Al-site Mo (MoAl) in ordered AlSb0.125As0.875 (F-43m) (ordered alloy, 16e site, 3 As + 1 Sb neighbours at a mean 2.49 Å) was studied in DFT-HSE06, where its distance from the Mo atom to its nearest neighbour, As (charge +1) equals 2.47 Å, its displacement of the Mo atom from the lattice site (charge +1) equals 0.11 Å, its distance from the Mo atom to its nearest neighbour, As (charge 0) equals 2.50 Å, its displacement of the Mo atom from the lattice site (charge 0) equals 0.22 Å, its distance from the Mo atom to its nearest neighbour, As (charge -1) equals 2.55 Å and its displacement of the Mo atom from the lattice site (charge -1) equals 0.21 Å.